{"formula": "Hg4Se2Te3Zn", "sg": "Cm", "case": "Va_Te^{0} defect (site 3 of 3), 30-atom cell", "xc": "r²SCAN", "mean outward displacement of first-shell atoms from the defect site [angstrom]": -0.218, "largest atomic shift in the host crystal [angstrom]": 0.940}
{"formula": "AlAsGa3P3", "sg": "Pm", "case": "Va_P^{0} defect (next to 4 Ga), 32-atom cell", "xc": "r²SCAN", "mean outward displacement of first-shell atoms from the defect site [angstrom]": -0.150, "largest atomic shift in the host crystal [angstrom]": 0.724}